Calculated properties

## ligand-exchange pathway from SnHCl + BH3 to SnH2 + BH2Cl in the gas phase
collision-limit rate theory on PW6B95-D3(BJ)//ωB97X-D3(BJ) results
remark: not checked against measurements; no saddle was found, and the real rate may be far lower; the pair may be trapped as a complex
log10 k∞ at 100 °C (upper limit, k∞ in cm³ molecule⁻¹ s⁻¹): -14.6
log10 k∞ at 200 °C (upper limit, k∞ in cm³ molecule⁻¹ s⁻¹): -13.5
log10 k∞ at 300 °C (upper limit, k∞ in cm³ molecule⁻¹ s⁻¹): -12.7
log10 k∞ at 400 °C (upper limit, k∞ in cm³ molecule⁻¹ s⁻¹): -12.1

## wurtzite AlN (P63mc), Tc on Al's site, charge +1, spin 1/2, about Cs symmetry, nucleus: Al with 4 N at 1.87 to 1.91 Å, 3.16 Å from the atom with the most spin, mean of 2 alike
DD-PBE0 on HSE06 geometries results
remark: the isotropic part lacks core polarization
²⁷Al isotropic hyperfine coupling constant: 15.7 MHz
²⁷Al anisotropic hyperfine constant b (A∥ = a + 2b): 1.73 MHz

## the reaction BH3* → BH2* + H* on Ir(111) precovered with 3.1 acac per nm², 1.61 nm² cell, acac: acetylacetonate
rev-vdW-DF2 results
remark: this method missed its lab check on clean surfaces' barriers; an adsorbed state may be short-lived; the layer has a lower arrangement that the search missed; the search may have missed a lower arrangement of the layer; no saddle was found on the path; further bonds break past the saddle; the top lies below the separated reactants or products
ΔE_max of the proposed path vs. adsorbed reactant: 0.08 eV

## carbon on the oxygen site with added hydrogen near the interface of a-Al2O3 on a-InGaZnO4, 1.2 Å into the amorphous InGaZnO4 from interface 1
TASK results
remark: one site in one model; one charge is only metastable; the passivant doesn't stay bonded at the defect; includes a wider rearrangement of the stack; its depth differs with its charge; the same calculation in HSE06 missed its lab check
E(+5/+4) − EV, with EV of amorphous InGaZnO4: 4.43 eV

## Ta (Im-3m), Sc on Ta's site at the ⟨100⟩ edge dislocation, Burgers vector ⟨100⟩, line along ⟨011⟩, glide plane (011), one defect per 9.3 Å of line
RPBE on PBEsol geometries results
remark: the same calculation in r2SCAN missed its lab check
defect–dislocation binding energy, positive for attraction: 1.39 eV

## Ge(111) with every atop Ge site capped by one H atom, ordered monolayer of the alkyne C6H10 (Ge-H* + R-C≡CH → Ge-CH=CHR*, R = butyl)
rev-vdW-DF2 results
remark: not checked against measurements; a small difference, which magnifies errors
differential reaction energy per molecule from 3.61 to 4.81 molecules/nm² (negative = favorable): -2.4 eV

## the gas-phase protolysis RuCl2(CO)3 + HI → RuClI(CO)3 + HCl
CCSD(T)//ωB97X-D3(BJ) results
remark: the same calculation in ωB97M-V missed its lab check on activation energies; the saddle lies below the separated products; its basis overbinds saddles with such heavy atoms, so the barrier is probably too low
H(TS) − H(separated reactants) at 298 K on the singlet (S = 0) surface: -79.1 kJ/mol

## amorphous indium gallium zinc oxide with an atomic ratio of In:Ga:Zn = 2:3:1, O atom (bonded to 3 In and 1 Zn; 2.73 Å from the defect) at an O vacancy with one H 6.0 Å away (charge -1; as H on metal; the missing O was bonded to 1 In and 2 Ga; the metals nearest to the vacant site are In at 2.0 Å, Zn at 2.3 Å, Ga at 2.5 Å, Ga at 3.0 Å and In at 3.1 Å)
r2SCAN results
remark: not checked against measurements; a learned potential made the glass; it may ionize in a larger cell; metals trap two of the electrons, and in HSE06 such forms are almost never as stable as charge +1; without the cell's charged background, about 0.2 eV higher per unit of positive charge; with the core hole its sign may differ
O 1s XPS binding energy shift (initial-state approximation) referenced to the mean of all O sites in the defect-free film: -0.40 eV
initial-state O 1s core-level binding energy shift relative to the same atom in the defect-free structure: -0.26 eV

## Si0.5Ge0.5(100)(2×1) with two Cl per dimer (one on each atom), etch step (*Si)GeCl3 + H(g) → *Si• + GeHCl3(g) (H• breaking the last Ge-Si back bond, from the Ge side; once the site has reacted with 2 Cl2), at a site with one Ge that starts bonded to Cl at 2.18, Cl at 2.18, Cl at 2.20, Cl at 2.77 and Si at 2.53 Å, whose 2.53 Å bond breaks, 1.22 nm² cell
r²SCAN+rVV10 results
remark: includes the strain of a crowded layer; one random arrangement of the alloy
zero-point energy correction to the adsorption energy prior to reaction: 0.01 eV

## cassiterite (tin dioxide), Mn on the Sn site, charge -1, spin 2, about C2h symmetry, nucleus: Sn with 6 O at 2.01 to 2.09 Å, 3.16 Å from the atom with the most spin, mean of 2 alike
r²SCAN on HSE06 geometries results
remark: the isotropic part lacks core polarization
isotropic ¹¹⁹Sn hyperfine coupling constant A_iso: -61.2 MHz
¹¹⁹Sn dipolar hyperfine coupling T (A∥ = a_iso + 2T): -1.46 MHz

## polar orthorhombic (Pca21) HfO2 with In on 6.25% of the cation sites and compensating vacancies on 1.56% of the O sites, clamped to the polar phase's (001) plane at 0% biaxial strain, in its own lowest orientation, one quasi-random Hf30In2O63 cell
r²SCAN+rVV10 results
remark: not checked against measurements
shortest lattice parameter of the pseudocubic cell: 5.028 Å
second-longest pseudocubic lattice parameter: 5.062 Å
largest pseudocubic lattice parameter: 5.232 Å

## a Si dangling bond (backed by two Si and one O) near the interface of Al-doped HfO2/SiO2 on Si(001), 0.4 Å into the Si from interface 4, the lower (001) face of Si against SiO2, total charge 0, reaction: Si• + H2 → Si-H + H
r²SCAN+rVV10 + transition-state theory with a kT/h prefactor results
remark: one path at one site in one model; the released atom ends up bonded, not free; an end point may not be fully relaxed; more than one step, with one saddle converged; the same calculation in HSE06 missed its lab check
decadic logarithm of the ZPVE-corrected rate constant of the reverse reaction in s⁻¹ at 125 °C: 4.4
decadic logarithm of the ZPVE-corrected rate constant of the reverse reaction in s⁻¹ at 400 °C: 8.1

## ordered Hf0.5Zr0.5O2 (Pc), Al on the Zr site paired with Al on the Hf site, polar orthorhombic phase, Hf and Zr in alternate (001) planes, charge -1, spin 1/2, about C1 symmetry, nucleus: O with 2 Zr at 2.00 to 2.10 Å and 1 Hf at 2.03 Å, 2.83 Å from the atom with the most spin
PBEsol on HSE06 geometries results
remark: this charge is never the stable one; the sign means little, as η is near 1
CQ(¹⁷O): -1.05 MHz

## the reaction ZrBr4(g) + 2 SiHCl3(g) + 4 H2(g) → ZrSi2(s) + 4 HBr(g) + 6 HCl(g)
r²SCAN+rVV10//rev-vdW-DF2 results
remark: this method missed its lab check, putting depositions too far uphill
reaction energy without zero-point or thermal corrections: 8.56 eV
Gibbs free energy change at 200 °C for gaseous reactants and products each at 1 bar: 6.53 eV
Gibbs free energy change at 300 °C for gaseous reactants and products each at 1 bar: 6.12 eV
Gibbs free energy change at 400 °C for gaseous reactants and products each at 1 bar: 5.72 eV

## Al(acac)(CH3) adsorbate on Al-terminated Ni2Al3(10-11), acac: acetylacetonate
rev-vdW-DF2 results
minimum Al(ads)-Al(surf) bond distance: 2.73 Å
shortest O-Al distance (adsorbate O, surface Al): 1.87 Å
shortest C-Al distance (adsorbate C, surface Al): 2.14 Å
Al-C bond length of the adsorbed species: 1.96 Å
longest intra-adsorbate C-C bond length: 1.52 Å
longest Al-O bond length in the adsorbate: 1.92 Å

## H-terminated Si(001)-(2×1), loss peak (mostly the Si-H stretch of SiH bonded to two Si and Sn) in the infrared difference spectrum (after less before, reacting groups only, field normal to the surface, 20 cm-1 line width) of the step H* + H* → H2(g) (at neighbouring atoms of two dimers in one row (Si-H and Sn-H)), 2.4 nm² cell
r²SCAN+rVV10 results
remark: not checked against measurements; the product may have lower forms
IR intensity loss per cell (equivalent single line of the same peak height): 30 km/mol